CrMoPd8 (#83) by r²SCAN (remark: not the ground state) -> ΔE_f -0.10 eV per atom
CsNaSe (P-6m2) by AM05 -> ΔE_f -0.99 eV per atom
Ca3Mg4Ag2La3 (#44) by PBEsol -> ΔE_f -0.13 eV per atom
Zr2CoAs4 (#115) by PBEsol -> ΔE_f -0.80 eV per atom
Eu2Mg2SiGe (#26) by MACE-MPA-0 (machine-learned potential) -> ΔE_f -0.53 eV per atom
InSnSb (F-43m) by r²SCAN -> ΔE_f 0.20 eV per atom
K2TlAsI6 (R3) by r²SCAN -> ΔE_f -1.02 eV per atom
NaHgSb (#129) by PBEsol -> ΔE_f -0.22 eV per atom
TiVGe (#139) by r²SCAN -> ΔE_f -0.64 eV per atom
SrBaCu2As2 (#164) by r2SCAN+SOC -> ΔE_f -0.93 eV per atom
Mg2BN2Br (#15) by WC -> ΔE_f -1.27 eV per atom
GaAlPN (#25) by PBEsol -> ΔE_f -0.50 eV per atom
HfPd2 (P6/mmm) by r²SCAN -> ΔE_f -0.51 eV per atom
Zr2PdAl3 (R-3m) by PET-OMat-S (machine-learned potential) -> ΔE_f -0.70 eV per atom
Ti2Mo2C3 (#139) by MS-B86bl (remark: doubtful: it includes the strain energy of another functional's geometry) -> ΔE_f -0.38 eV per atom
Tl2SrSnTe4 (#121) by LDA (remark: doubtful: it includes the strain energy of another functional's geometry) -> ΔE_f -0.51 eV per atom
LaY4Cu (#123) by HSE06 -> ΔE_f -0.04 eV per atom
SnMgSe2 (#186) by rVV10 -> ΔE_f -0.77 eV per atom
TaW2N3 (#157) by vdW-DF2 -> ΔE_f -0.31 eV per atom
Mg2ZnN2 (#12) by LDA (remark: doubtful: it includes the strain energy of another functional's geometry) -> ΔE_f -0.61 eV per atom
Rb2K2CdBi2 (#166) by PET-OMat-S (machine-learned potential) -> ΔE_f -0.35 eV per atom
SrCa2Al (P4/mmm) by r²SCAN -> ΔE_f -0.08 eV per atom
Ag2Pd3Zn (P4/mmm) by r²SCAN -> ΔE_f -0.28 eV per atom
HfCu3 (#221) by SevenNet-0 (machine-learned potential) -> ΔE_f -0.01 eV per atom
Ag2LiAsTeSe3 (#1) by LDA (remark: doubtful: it includes the strain energy of another functional's geometry) -> ΔE_f -0.16 eV per atom
NbMoAgAl5 (#25) by r²SCAN -> ΔE_f -0.29 eV per atom
B2PN (#160) by PET-OMAD-S (machine-learned potential) -> ΔE_f -0.38 eV per atom
NaYAs2O7 (#5) by WC -> ΔE_f -1.96 eV per atom
Ba2Bi2S5 (#12) by WC (remark: doubtful: it includes the strain energy of another functional's geometry) -> ΔE_f -1.14 eV per atom
MgPtPd2 (#123) by optPBE-vdW -> ΔE_f -0.53 eV per atom
BiAs3S6 (#11) by rVV10 -> ΔE_f -0.29 eV per atom
CsKGeCl6 (#216) by r2SCAN+rVV10 -> ΔE_f -1.70 eV per atom